DFT results

Crystal & Symmetry & Method & Result \\
\hline
CaY7 & No. 225 & DFT (r2SCAN) & nearest-neighbour Ca–Y distance 3.66 angstrom; NN Y–Y separation 3.66 angstrom \\
Ti3Mn8In & Cm & DFT (r2SCAN) & NN Mn–Mn separation 2.42 angstrom; NN Ti–Ti separation 2.77 angstrom; nearest-neighbour Ti–Mn distance 2.80 angstrom; nearest-neighbour Mn–In distance 2.88 angstrom \\
ZrTiAuIn & No. 99 & DFT (r2SCAN) & nearest-neighbour Ti–Au distance 2.83 angstrom; nearest-neighbour Zr–Au distance 2.99 angstrom; nearest-neighbour Ti–In distance 3.03 angstrom \\
Ag4ZrSe4 & No. 121 & r2SCAN+rVV10 & nearest-neighbour Zr–Se distance 2.56 angstrom; nearest-neighbour Ag–Se distance 2.66 angstrom \\
LaCeGeCl2 & No. 156 & r2SCAN+rVV10 & nearest-neighbour Ce–Cl distance 2.91 angstrom; nearest-neighbour La–Cl distance 2.95 angstrom; nearest-neighbour Ce–Ge distance 3.05 angstrom \\
Sr2Ag3Zn4Al & P-4m2 & DFT (r2SCAN) & nearest-neighbour Ag–Zn distance 2.63 angstrom; nearest-neighbour Zn–Al distance 2.63 angstrom; nearest-neighbour Sr–Zn distance 3.36 angstrom \\
MgRhPuO6 & No. 163 & DFT (r2SCAN) & nearest-neighbour Rh–O distance 2.01 angstrom; nearest-neighbour Pu–O distance 2.03 angstrom; nearest-neighbour Mg–O distance 2.11 angstrom \\
BaLa3Ru & C2/m & DFT (r2SCAN) & nearest-neighbour La–Ru distance 2.47 angstrom; nearest-neighbour Ba–La distance 4.04 angstrom \\
C6H5N5 & No. 9 & r2SCAN+rVV10 & nearest-neighbour H–N distance 1.06 angstrom; nearest-neighbour C–H distance 1.08 angstrom; NN N–N separation 1.33 angstrom; nearest-neighbour C–N distance 1.34 angstrom; NN C–C separation 1.37 angstrom \\
C10H12S3 & No. 12 & r2SCAN+rVV10 & nearest-neighbour C–H distance 1.09 angstrom; NN C–C separation 1.38 angstrom; nearest-neighbour C–S distance 1.70 angstrom \\
BaMgTl & P4/nmm & DFT (r2SCAN) & nearest-neighbour Mg–Tl distance 3.03 angstrom; nearest-neighbour Ba–Tl distance 3.67 angstrom \\
C15H18ClIN2O2Pt & No. 2 & r2SCAN+rVV10 & nearest-neighbour H–C distance 1.08 angstrom; nearest-neighbour C–O distance 1.22 angstrom; nearest-neighbour N–C distance 1.33 angstrom; nearest-neighbour N–Pt distance 2.03 angstrom; nearest-neighbour Pt–Cl distance 2.32 angstrom; nearest-neighbour Pt–I distance 2.79 angstrom \\